First-principles data

* Tl2Mn2O7 in Fd-3m: r2SCAN crystal density 8.61 g cm⁻³, energy relative to competing phases -21 meV/atom, cohesive energy 4.22 eV/atom
* Sr16Cu7CoO28 in P1: r²SCAN+U crystal density 5.41 g cm⁻³, energy relative to competing phases 7 meV/atom